Simulation summary

crystal; symmetry; theory; remark; result
Bi3ThO4F5; P4; r2SCAN; -; magnetic moment 0.00 μB/atom
orthorhombic tin(II) fluoride; -; vdW-DF-cx; -; theoretical Eg^dir 3.88 eV
RbCuSb2Te4; No. 11; r²SCAN+rVV10; -; cell volume per atom 32.7 Å3/atom
Ce(HPO3)2; No. 164; r²SCAN+rVV10; -; ΔHf -2.27 eV per atom
Tl5Tm2Bi3Te10; No. 12; HSE06; 4f levels left out; theoretical VBM–CBM gap 1.24 eV
CsMgMoN3; No. 36; a learned potential, on a structure that the potential relaxed and DFT didn't; -; "volume of the MLFF-optimized structure without DFT optimization 14.82 Å3/atom; ΔEf with both energy and relaxation from an ML potential instead of DFT -0.452 eV per atom; ML-potential decomposition energy (negative if stable, structure relaxed by the potential and not by DFT) 206 meV/atom"
Na2Cu2ZnTe3; No. 186; r2SCAN; -; cell volume per atom 25.1 Å3/atom
Mg2AsI; R-3m; r2SCAN; -; ΔHf -0.86 eV per atom